Calculated properties

r2SCAN shifted to the HSE06 gap run on CdZnPdF6 [P-31c] finished: index of refraction at 589 nm for light polarized perpendicular to the c-axis = 1.63, n (E ∥ c, λ = 589 nm) = 1.59